Calculated properties

Q: What does LDA give for trigonal Tl₇InS₄ (space group P3m1) (remark: doubtful: it includes the strain energy of another functional's geometry)?
A: The mixing energy relative to In₂S and Tl₂S in the P3̄m1 structure is -1.464 meV atom⁻¹.